Calculated properties

monoclinic zirconium dioxide, Te$_{O}$, energetically preferred configuration in each charge state; DFT-r2SCAN (remark: the supercell may bias an open shell's anisotropy; not checked against measurements); biaxial strain coefficient of the formation energy ((001) plane, tensile strain positive) in charge state -1, Fermi energy at the valence-band maximum: -469 meV/%; first derivative of the defect formation energy with respect to tensile strain, [100] uniaxial stress, q = -1, Fermi level pinned at the top of the valence band: -105 meV/%
MgO (magnesium oxide) (space group Fm$\bar{3}$m), Pb$_{Mg}$; r²SCAN with HSE06 band edges (remark: a further charge may be stable); q$_{max}$ (stable charge states): 2 e; lower end of the stable charge-state range: 0.00 e
In$_3$AlAs$_4$ (space group P$\bar{4}$3m), Y$_{In}$, alloy with an ordered atomic arrangement; r²SCAN+rVV10 with HSE06 band edges; only stable charge state: 0.00 e
amorphous In-Ga-Zn-O (In:Ga:Zn = 1:1:2), O atom (bonded to 1 In and 3 Zn; 3.83 Å from the defect) at an O vacancy (charge +2; the missing O was bonded to 1 In and 3 Zn; nearest metals Zn at 2.0 Å, Zn at 2.0 Å, Zn at 2.3 Å, In at 2.4 Å and In at 3.3 Å); DFT-r2SCAN (remark: not checked against measurements; a learned potential made the glass; includes a lasting rearrangement of the glass; without the cell's charged background, about 0.2 eV higher per unit of positive charge; with the core hole its sign may differ); O 1s binding energy shift in the initial-state approximation, relative to the O mean in the pristine film: -0.18 eV; initial-state O 1s core-level binding energy shift relative to the same atom in the defect-free structure: 0.18 eV